Ca3Al2S5Se [R3] / SevenNet-l3i5 (machine-learned potential) / mean atomic volume 26.6 Å^3/atom
Pb5CdSn2Te8 [Cm] / PBEsol / mean atomic volume 31.8 Å^3/atom
ordered Si0.5Ge0.4Sn0.1 [Imm2], -2.4% uniaxial strain along [001] / HSE06 / mean atomic volume 22.2 Å^3/atom
scandium(III) selenide [Fddd], -1% biaxial strain in the (001) plane / SG4 / mean atomic volume 22.8 Å^3/atom
ordered Rb0.5Na2.5As [P3m1] / PBEsol / mean atomic volume 28.2 Å^3/atom
Ir6LiAl5 [Cmmm] / PBEsol / mean atomic volume 13.1 Å^3/atom
BaPb2Te3 [P-3m1], -0.5% biaxial strain in the (0001) plane / HSE06 / mean atomic volume 37.3 Å^3/atom
CaIn2SnO6 [R-3] / r²SCAN / mean atomic volume 14.4 Å^3/atom
C4H4As8 [P21/c] / PBEsol / mean atomic volume 17.8 Å^3/atom
AgTlS2 [R-3m] / r²SCAN / mean atomic volume 20.7 Å^3/atom
Fe6AlSnC2 [P4/mmm], P4/mmm order with 67% unlike pairs / PET-OMat-S (machine-learned potential) / mean atomic volume 10.8 Å^3/atom
Nb6Ni7 [R-3m] / HSE03 / mean atomic volume 13.6 Å^3/atom
Mg2OS [I-42d] / PET-MAD-S 1.6 (machine-learned potential) / mean atomic volume 16.3 Å^3/atom
GeSiO4 [I41md], +1.5% biaxial strain in the (001) plane / PET-OMAD-S (machine-learned potential) / mean atomic volume 8.8 Å^3/atom
Ba3CaLa2N4 [Pm] / PBEsol / mean atomic volume 25.1 Å^3/atom
MoAu5 [P-62m], +2% biaxial strain in the (0001) plane / HSE06 (remark: doubtful: the cells may be in different spin or electronic states, so their differences needn't come from the stated change) / mean atomic volume 17.7 Å^3/atom